crystal, case, functional, remark, "log10 of the net rate per site in s⁻¹ at 250 °C, ignoring competing reactions", "log10 of the net rate per site in s⁻¹ at 400 °C, ignoring competing reactions", "log10 of the net rate per site in s⁻¹ at 550 °C, ignoring competing reactions"
amorphous Si₃N₄ with 4.3×10¹⁴ cm⁻² NH₂ and 4.3×10¹⁴ cm⁻² NH, "reaction N-H* + MoOF4 → N-MoOF3* + HF at a full inhibitor layer of acetic acid (bound by AcOH + NH2* → C2H3O2* + NH3; 4.3 per nm²), cell footprint 1.16 nm², gas pressure set to 10 Pa", transition-state theory on optB88-vdW//r²SCAN+rVV10, "not checked against measurements; a structure isn't fully relaxed; from a constrained structure, not a true saddle; its edge-sharing tetrahedra may be unusually reactive; one patch of a glass that a learned potential made; the slab has a lower form; with estimated vibrations", -0.3, 0.2, 0.4